DFT results

A Br atom (bonded to Si of the surface) of reacted SiBr4 (split into Br3Si (on Si) and Br (on Si)) on unpassivated silicon (100) in the p(2×2) tilted-dimer structure (coverage 0.85 per nm²) was studied in r2SCAN on r2SCAN+rVV10 geometries (remark: other products may be lower), where its Bader charge on Br in the ground state equals -0.67 e, its Bader charge of Br with the core hole (hole charge included) equals 0.02 e and its gain in QTAIM electron population of the adsorbate due to the core hole (exaggerates the charge transfer) equals 0.09.

Within r2SCAN on r2SCAN+rVV10 geometries, a Br atom (bonded to Zr; one of 4 alike) of intact adsorbed ZrBr4 on (101)-oriented α-cristobalite SiO2 with a single-silanol surface concentration of 4.9 × 10¹⁴ cm⁻² (coverage 0.61 per nm²) is found to have a Bader charge on Br in the ground state of -0.57 e, a Bader charge of Br with the core hole (hole charge included) of 0.09 e, a gain in QTAIM electron population of the adsorbate due to the core hole (exaggerates the charge transfer) of 0.10 and a range (max − min) of Br 3d5/2 shifts over like atoms in the initial-state approximation of 0.41 eV.

Br on Se's site at the intrinsic stacking fault on (111) in ZnSe in F-43m (charge +1) was studied in r²SCAN, where its Q_Bader(Br), site nearest the fault plane equals -0.59 e, its nearest-neighbor distance of Br on the site nearest the fault plane equals 2.699 angstrom, its net atomic charge of Br from Bader analysis, far from the fault equals -0.59 e and its shortest bond length of Br in the bulk-like region away from the fault equals 2.695 angstrom.

Within r2SCAN on r2SCAN+rVV10 geometries, a Br atom (bonded to Ga of the surface) of reacted HBr (split into Br (on Ga) and H (on N)) on bare GaN(10-10) surface (coverage 1.01 per nm²) (remark: other products may be lower) is found to have a Bader charge on Br in the ground state of -0.57 e, a Bader charge of Br with the core hole (hole charge included) of 0.14 e and a gain in QTAIM electron population of the adsorbate due to the core hole (exaggerates the charge transfer) of 0.29.

A Br atom (bonded to Si; Br-Si 2.40 Å; one of 2 alike) of intact adsorbed SiBr4 on amorphous Al2O3 with 7.2 OH per nm² (coverage 0.90 per nm²) was studied in r2SCAN on r2SCAN+rVV10 geometries (remark: one small patch, and a learned potential made the glass; the surface is metastable, as it has a lower form; at best metastable, as a reacted form is lower), where its Bader charge on Br in the ground state equals -0.67 e, its Bader charge of Br with the core hole (hole charge included) equals 0.06 e, its gain in QTAIM electron population of the adsorbate due to the core hole (exaggerates the charge transfer) equals 0.10 and its range (max − min) of Br 3d5/2 shifts over like atoms in the initial-state approximation equals 0.23 eV.

A Br atom (bonded to Hf of the surface; accepting an H bond from N, accepting 2 H bonds from O) of reacted HBr (split into Br (on Hf) and H (on O)) on aminated m-HfO2(001) with 3.8 bridging NH2/nm² and 3.8 bridging OH/nm² (coverage 0.95 per nm²) was studied in r2SCAN on r2SCAN+rVV10 geometries (remark: the surface is metastable, as it has a lower form; other products may be lower), where its Bader charge on Br in the ground state equals -0.71 e, its Bader charge of Br with the core hole (hole charge included) equals 0.06 e and its gain in QTAIM electron population of the adsorbate due to the core hole (exaggerates the charge transfer) equals 0.23.

A Br atom (bonded to Ge of the surface) of reacted Br2 (split into Br (on Ge) and Br (on Si)) on Si0.5Ge0.5(100)-(2×1) with the dangling bond of every dimer atom saturated by one H (coverage 0.82 per nm²) was studied in r2SCAN on r2SCAN+rVV10 geometries (remark: one random arrangement of the alloy; other products may be lower), where its Bader charge on Br in the ground state equals -0.48 e, its Bader charge of Br with the core hole (hole charge included) equals 0.14 e and its gain in QTAIM electron population of the adsorbate due to the core hole (exaggerates the charge transfer) equals 0.35.

A Br atom (bonded to 2 Ru and Al of the surface) of reacted HBr (split into Br (on Al and Ru) and H (on Ru)) on bare RuAl(110) surface (coverage 1.00 per nm²) was studied in r2SCAN on r2SCAN+rVV10 geometries (remark: other products may be lower), where its Bader charge on Br in the ground state equals -0.48 e, its Bader charge of Br with the core hole (hole charge included) equals -0.03 e and its gain in QTAIM electron population of the adsorbate due to the core hole (exaggerates the charge transfer) equals 0.55.

A Br atom (in BBr2; bonded to B, and to Cu of the surface) of reacted BBr3 (split into BBr2 (on Cu) and Br (on Cu)) on bare (111)-oriented copper surface (coverage 1.14 per nm²) was studied in r2SCAN on r2SCAN+rVV10 geometries (remark: other products may be lower), where its Bader charge on Br in the ground state equals -0.50 e, its Bader charge of Br with the core hole (hole charge included) equals 0.00 e and its gain in QTAIM electron population of the adsorbate due to the core hole (exaggerates the charge transfer) equals 0.70.